Simulation summary

DFT (PBEsol) run on β-Si3N4(0001) (NH2: 6.0 nm⁻², NH: 6.0 nm⁻²), band of the symmetric N-H stretch of weakly hydrogen-bonded NH2 bonded to Si (2 modes per cell) at the reacting site after the step N-H* + Si(nPr)Cl3 → N-Si(nPr)Cl2* + HCl, slab model with a cell area of 1.5 nm² (remark: the product may have lower forms) finished: mean internuclear distance r of the bonds taking part in the stretch = 1.023 angstrom
HSE06-D3(BJ)//r2SCAN+rVV10 with a ωB97M-V cluster correction run on trimethylsilylated amorphous SiO2 (2.1 OSi(CH3)3 nm⁻², 2.1 OH nm⁻²), etch step (*O)3Si(OSi(CH3)3) + HF(g) → (*O)3SiF + Si(CH3)3(OH)(g) (HF replacing OSi(CH3)3), at the silicon atom originally bound to oxygen at 1.59, 1.61, 1.65 and 1.65 Å, with the 1.59 Å bond being cleaved, 1.45 nm² slab model (remark: not checked against measurements; one patch of a glass that a learned potential made; one site of one small amorphous model) finished: E_ads of the reactant (negative if bound) = -0.42 eV, ΔE (separated reactants → separated products) = 0.24 eV, reaction energy ΔEr (free reactants to adsorbed products, desorption excluded) = -0.37 eV, desorption energy of the gas-phase product = 0.61 eV
r2SCAN+rVV10//rev-vdW-DF2 run on the reaction Mo((CH3)3CN)2(N(CH3)2)2* → Mo((CH3)3CN)2(CH3NCH2)(N(CH3)2)* + H* on Mo(110) precovered with 9.1 NH per nm², 1.75 nm² cell (remark: the same calculation in rev-vdW-DF2 missed its lab check on clean surfaces' barriers; it may split as it lands; the layer rearranges into a higher form than its reference, and a lower one may exist) finished: forward barrier Ea,fwd, referenced to the adsorbed reactant = 0.40 eV
HISS run on interstitial O in amorphous In-Ga-Zn oxide (In:Ga:Zn = 2:1:2), at a site where it rests at charge 0 as a peroxide ion, with O bonded to Zn at 1.94 Å, Zn at 1.95 Å, and O bonded to Ga at 1.90 Å, Zn at 2.10 Å (remark: a learned potential made the glass; not checked against measurements, and a related check on crystals missed; a single hole may be bound too weakly; one site in one model) finished: correlation energy U including structural relaxation = -1.40 eV
r2SCAN on HSE06 geometries run on Si2N2O (Cmc21), vacancy of O next to interstitial H, charge -2, spin 1/2, about C1 symmetry, nucleus: Si with 1 H at 1.56 Å, 3 N at 1.89 to 2.03 Å and 1 Si at 2.29 Å, with the most spin (remark: the isotropic part lacks core polarization) finished: ²⁹Si isotropic hyperfine coupling constant = -95.9 MHz, axial spin-dipolar term b of the ²⁹Si A-tensor (A∥ = a_iso + 2b) = -26.9 MHz
r2SCAN+rVV10 run on the 180° domain wall on (110) in tetragonal BaTiO3, at -2.5% biaxial strain across the polar axis (remark: not checked against measurements) finished: domain-wall energy = 32 mJ/m², activation energy per unit area for moving the entire domain wall one step = 86.6 mJ/m², critical electric field for barrier-free rigid-wall translation at 0 K = 6.6 MV/cm, polarization change across the domain wall = 99.3 μC/cm², excess length normal to the domain wall = 1 pm, largest Bloch-like polar displacement in the wall = 0.000 Å
optB88-vdW//rev-vdW-DF2 run on decomposition of chemisorbed or physisorbed CH3C(CH2)NCCH to surface-bound CH3C(CH)NCCH and H on Co/Si-terminated CoSi(100) (remark: the same calculation in rev-vdW-DF2 missed its lab check) finished: forward barrier Ea,fwd, referenced to the adsorbed reactant = 0.78 eV
DFT (r2SCAN) run on θ-Al2O3 (C2/m), diffusion of interstitial sodium, path: the lowest for long-range travel along one line, charge +1 (remark: a rival form or path lies close; not checked against measurements) finished: activation volume for migration (positive when the barrier increases with pressure) = 1.0 Å3, biaxial strain sensitivity of the activation energy for migration, (001) plane, tension positive = 3 meV/%, slope of the hopping barrier versus tensile strain for uniaxial loading along [100] = 30 meV/%
LAK on r2SCAN geometries run on amorphous InGaZnO4 of low density (5.24 g/cm³), O atom (neighbours In at 2.07 Å (which has 4 O), In at 2.16 Å (5 O), In at 2.18 Å (6 O); 3.63 Å from the defect) at an O vacancy holding two H (charge 0; as two H on metals; the missing O was bonded to 2 Ga and 2 Zn; nearest metals Ga at 1.8 Å, Zn at 2.1 Å, Ga at 2.7 Å, Zn at 2.7 Å and Zn at 3.6 Å) (remark: such values missed their lab check; a learned potential made the glass; includes a lasting rearrangement of the glass) finished: C_Q (e²qQ/h) of ¹⁷O = 4.42 MHz, asymmetry parameter of the nuclear quadrupole interaction = 0.17
r2SCAN with HSE06 band edges + a polaron self-interaction correction run on wurtzite AlN, barium on the aluminum site (Ba_Al) (remark: the host's gap may be too narrow; this method missed its lab check) finished: acceptor ionization energy (0/1−) = 1.86 eV, charge-state transition level (0/1−) under the CBM = 3.74 eV
PBEsol on r2SCAN+rVV10 geometries run on isolated slab with 5 metal-atom layers built from bulk ferroelectric Pca21 ZrO2 in the (111) orientation, c as the polar axis, biaxial strain of -3%, no adsorbates, positive and negative faces defined by the unrelaxed slab's polarization (remark: not checked against measurements) finished: E_bulk(parent crystal, same strain) − E_bulk(monoclinic P21/c, unstrained) = 114.4 meV per cation
rev-vdW-DF2 run on the reaction Al(CH3CH(CH2)CH3)2(N(CH3)2)* → Al(CH3CH(CH2)CH3)2* + N(CH3)2* on Al-terminated Al3Ti(110) finished: stretched Al-N bond length in the TS geometry (bond breaking) = 3.33 angstrom, magnitude of the TS imaginary frequency with the slab atoms held fixed = 117 cm^-1, net QTAIM charge on the adsorbate in the transition state = -0.88 e, ZPE difference between transition state and initial state = -0.05 eV
CCSD(T)//ωB97X-D3(BJ) run on gas-phase electron-impact dissociative ionization e + ZrCl2(OH) → ZrCl2⁺ + OH + 2e (remark: not checked against measurements) finished: thermochemical reaction threshold ΔE(0 K) = 13.03 eV
ωB97M-V//ωB97X-D3(BJ) run on the gas-phase dissociation OsOCl4⁺ → OsOCl3 + Cl⁺ (remark: not checked against measurements; far from the other functionals) finished: 0 K dissociation energy = 4.73 eV
RPBE ΔSCF on r2SCAN+rVV10 geometries run on Ir(111), with a quarter layer of O in fcc hollows (2×2), C atom (bonded to O and 2 C, and to O of the surface) of intact adsorbed acetylacetone (enol), coverage 0.98 per nm² (remark: not checked against measurements; a bond of the surface opens) finished: core-level C 1s binding-energy shift (relative to C bonded to O and 2 C in gaseous Hacac, 1.31, 1.38 and 1.49 Å from its heavy neighbours, after adding the adsorbate-free surface's work function) = -0.54 eV
r2SCAN+rVV10 run on B-doped wurtzite AlN with B on 4.17% of cation sites, (0001) film with εxx = εyy = -3% in the film plane, one Al46B2N48 SQS supercell, all dipoles reversed together via the layered hexagonal structure finished: transition-state volume per cation = 18.53 Å3, saddle-point c/a ratio = 1.601, calculated energy gap (at the transition state) = 4.5 eV
DFT (PBEsol) run on polar orthorhombic (Pca21) HfO2 with B on 6.25% of the cation sites and compensating vacancies on 1.56% of the O sites, stress-free, one quasi-random Hf30B2O63 cell, uniform polarization reversal with oxygen crossing the cation planes, through Pbcm (remark: the same calculation in r2SCAN+rVV10 missed its lab check; real films switch at far lower fields) finished: intrinsic coercive field from max. dE/dP along the path, forward switching = 39.0 MV/cm, backward intrinsic coercive field (maximum-slope estimate from the switching path) = 24.9 MV/cm
LAK with a full core hole on r2SCAN geometries run on amorphous InGaO_x (In/Ga = 3/1), O atom (neighbours In at 2.12 Å (which has 5 O), In at 2.13 Å (5 O), In at 2.21 Å (5 O), In at 2.44 Å (6 O); 1.59 Å from the defect) at an O vacancy (charge +2; the missing O was bonded to 3 In; nearest metals In at 2.3 Å, In at 2.4 Å, In at 2.5 Å, In at 2.8 Å and Ga at 3.7 Å), 1 eV smearing, energy calibration from the experimental ZnO peak position (remark: not checked against measurements; a learned potential made the glass) finished: O K-edge absorption cross section at the 1st of 5 peaks = 1.17 Mb, maximum cross-section σ_max of O K-edge absorption peak 2 of 5 = 0.60 Mb, O K-edge absorption cross section at the 3rd of 5 peaks = 0.50 Mb, O K-edge XAS peak cross-section (peak 4 of 5) = 0.41 Mb, O K-edge XAS peak cross-section (peak 5 of 5) = 0.39 Mb
r2SCAN+rVV10 run on bare (100)-oriented germanium surface with asymmetric dimers in a primitive (2×2) pattern, surface Ge atom (bonded to 3 Ge, and to O of the adsorbate; 3.2 Å below the adsorbate-free surface's top heavy atom) beside reacted O3 (split into O (on Ge) and O2 (on Ge)), at a coverage of 0.78/nm² (remark: other products may be lower) finished: shortest Ge-Ge bond distance = 2.43 angstrom, upper end of the Ge–Ge bond-length range = 2.50 angstrom, surface–adsorbate Ge–O bond length = 1.90 angstrom
HSE06-D3(BJ) on r2SCAN+rVV10 geometries run on 3R-stacked bilayer MoSe2 (AbA BcB), compressive normal stress of 8 GPa across the layers, letters run bottom to top, capital letters denote anions (remark: not checked against measurements) finished: dipole potential step (upper vacuum relative to lower vacuum) = -126.5 mV
HSE06 ΔSCF on r2SCAN+rVV10 geometries run on Si(100)-(2×1) with one NH2 and one H coadsorbed on each dimer in a non-alternating arrangement along the row, Hf atom (in C9H24HfN3; bonded to 3 N, and to 2 N of the surface) of the adsorbed product of the step N-H* + Hf(NEtMe)4 → N-Hf(NEtMe)3* + HNEtMe, at a coverage of 0.85/nm² (remark: its lab check passed, but had no case like this; its calibration, in a metal, may not carry over; the product may have lower forms; less sure, as electrons probably drifted into a level that the hole pulls down; less sure for a transition metal in a compound) finished: Hf 4f7/2 binding energy (referenced to the vacuum level of the adsorbate-free surface, calibrated to one measured line) = 19.27 eV
ωB97M-V/SMD//B3LYP-D4 run on first transition state in the aqueous cleavage of the Ge-N bond of Ge(OH)3-NH2 (a cluster model of the oxidised surface of a nitride of Ge) by HF, 3 further explicit waters, etchant at 1 mol/L, associative path; at this point: Ge-F forms finished: Wiberg bond order (WBO) of the germanium–nitrogen bond to the leaving group = 0.57, intrinsic atomic orbital partial charge on the central germanium atom = 1.74 e, IAO atomic charge on the departing N atom = -0.75 e, Ge-F Wiberg bond order (forming bond) = 0.07
transition-state theory on optB88-vdW//r2SCAN+rVV10 (no better than guessing on published processes) run on adsorbate-free TiN(100) paired with non-crystalline SiO2 bearing 4.1 OH per square nanometre, initial uptake of HfCl4 after the inhibitor butanal (100 Pa; a layer with a one-molecule gap in each cell wherever it stays), P_prec = 10 Pa (remark: r2SCAN+rVV10 missed its lab check on sticking probabilities; first steps on ideal surfaces, not a film's selectivity; one patch of a glass that a learned potential made; the slab has a lower form; this approach missed its lab check on selectivity; uptake on TiN(100) is rough) finished: log₁₀ of the uptake-rate ratio of TiN(100) to SiO2 at 150 °C = -0.5, log₁₀ of the uptake-rate ratio of TiN(100) to SiO2 at 250 °C = -1.8, log₁₀ of the uptake-rate ratio of TiN(100) to SiO2 at 350 °C = -2.6
r2SCAN+rVV10 run on perovskite SrTiO3 supercell of 4 formula units with 2 Sr replaced by La and another 1 Sr removed, lowest arrangement found, stress-free, space group Amm2 (remark: not checked against measurements) finished: average bond length dav of La = 2.639 angstrom, d_min of La bonds = 2.524 angstrom, effective co-ordination number of lanthanum = 10.9, maximum displacement of lanthanum atoms from their ideal sites = 0.06 angstrom, average bond length dav of Sr = 2.731 angstrom, d_min of Sr bonds = 2.584 angstrom
r2SCAN + Landauer transport run on interstitial C at the asymmetric 86° grain boundary (8 -9 1 5)/(4 -3 -1 -15) in hcp Ru, site ranked 35 of 84 from the most stable by a learned potential, 0.97 solute atoms per nm² (remark: this method missed its lab check on pure metals' clean boundaries) finished: increase in resistance-area product over the clean boundary = 0.053 fΩ m², specific resistance (resistance × area) = 0.867 fΩ m², mean electron reflection probability for incidence from the (8 -9 1 5) grain = 55.9 %, mean electron reflection probability for incidence from the (4 -3 -1 -15) grain = 61.5 %, area-normalized Landauer conductance = 0.6774 ×10¹⁵ S/m²
ωB97X-D3(BJ) run on gaseous GeMeI2⁻, singlet, anion of: diiodo(methyl)germanium finished: zero-point energy EZP = 1.019 eV, harmonic wavenumber of the lowest-frequency vibration = 58 cm^-1, highest vibrational frequency in the harmonic approximation = 3158 cm^-1
ωB97M-V/SMD//B3LYP-D4 with no outer waters run on [Fe(HP2O7)(OH)(H2O)3]⁻(aq), octahedral, sextet, ligand bound by 2 phosphoryl O, protonated at phosphoryl O; ligand, in any protonation state: pyrophosphate finished: HOMO level = -10.123 eV, E_LUMO (possibly a diffuse state) = -0.766 eV, ΔE_solv (continuum model) = -468.1 kJ mol⁻¹, magnitude of the dipole moment with the center of mass as origin = 27.94 D
harmonic transition-state theory on RPBE//rev-vdW-DF2 run on dissociation of adsorbed AlCl into adsorbed Al and Cl on Cu(111) finished: decadic logarithm of the forward rate coefficient in s⁻¹ at 200 °C = -1.8, decadic logarithm of the forward rate coefficient in s⁻¹ at 300 °C = 0.7, decadic logarithm of the forward rate coefficient in s⁻¹ at 400 °C = 2.5, log10 of the reverse rate constant in s⁻¹ at 300 °C, per site at unit coverages = 12.4, log10 of the reaction probability per incident gas molecule at 300 °C = -0.2
r2SCAN+rVV10 run on clean tantalum (110) surface, MoCl5 adsorbed, 1.23 nm² periodic slab model (remark: a lower, reacted state exists) finished: molecular adsorption energy (negative if bound) = -8.87 eV
PBE0-D3(BJ) run on gaseous Al(CH3)Cl2 finished: Al-L bond length (L = C donor atom, central Al) = 1.927 angstrom, Al-L bond length (L = Cl donor atom, central Al) = 2.09 angstrom, q_IAO(Al) of the central atom = 1.09 e, atoms-in-molecules (AIM) charge of the central Al = 2.35 e
r2SCAN+rVV10 run on In (single atom) / free-standing pristine 1L 1T-HfS2, adsorption site, 48-atom periodic sheet (remark: the spin state depends on the k-mesh) finished: highest occupied eigenvalue aligned to the electrostatic vacuum potential on the atom's side = -4.69 eV, ε_LUMO relative to E_vac on the atom's side = -4.62 eV
PBE0-D3(BJ)//ωB97X-D3(BJ) run on InH2 + I⁺ + 2e⁻ channel in the electron ionization of gas-phase InH2I (remark: not checked against measurements) finished: thermochemical reaction threshold ΔE(0 K) = 13.42 eV